Simulation summary

scandium indium aluminum nitride (ScIn2AlN4) (R-3m), +2.4% biaxial strain in the (0001) plane by DFT (LDA) → volume 11.3 Å³ per atom
Ca3Sr3As4P2 (P-62m) by DFT-PBEsol (remark: doubtful) → mean density of states in a window of roughly ±0.4 eV centred on E_F 0.101 states/eV per atom
Lu4Te5S (Pm) by vdW-DF2 (remark: doubtful) → conduction-band effective mass 0.56 m_e
ZnTiF6 (Fm-3m), -1.5% biaxial strain in the (001) plane by MS-PBEl → energy difference ΔE with respect to the unstrained lattice 5.001 meV atom⁻¹, mean in-plane stress (negative in compression) -3.497 GPa
sulphur (Cmme), at 2 GPa by rev-vdW-DF2 → lowest zone-center optical phonon frequency (negative if imaginary) 97.39 cm⁻¹
TaPt2 (I4/mmm) by MS2 → mean density of states in a window of roughly ±0.2 eV centred on E_F 0.406 states/eV per atom, Fermi-surface average of v_F 5.101 10⁵ m/s
magnesium zinc mercury oxide (MgZnHgO3) (P2/m) by DFT-r2SCAN → highest zone-center phonon frequency of the computed cell 689.5 cm⁻¹, energy relative to the composition-weighted average of Zn2HgO3 and Mg2HgO3 in their R-3m forms -2.141 meV atom⁻¹
Al4SiGe3P4 (Cm) by DFT-HSE06 → calculated E_g 1.32 eV
KInCl3 (R3), +1% biaxial strain in the (0001) plane, other dimensions held by DFT-HSE06 → calculated E_g 3.14 eV
manganese hafnium bromide (MnHfBr6) (R-3) by r2SCAN+rVV10 → volume 27.9 Å³ per atom
InGa2AlSb2As2 (Cm), -2% uniaxial strain along [001] by mBEEF → energy difference ΔE with respect to the unstrained lattice 1.517 meV atom⁻¹, σ_uniaxial (tensile > 0) -1.820 GPa
Y2C3N6 (C2/m), -2.4% biaxial strain in the (001) plane by DFT-r2SCAN → lattice parameter along the a axis 13.95 angstrom, unit-cell parameter b 3.688 angstrom, unit cell dimension c 5.259 angstrom, volumetric mass density 3.670 g/cc, ⟨d_NN⟩ 1.422 angstrom, shortest N nearest-neighbour distance 1.204 angstrom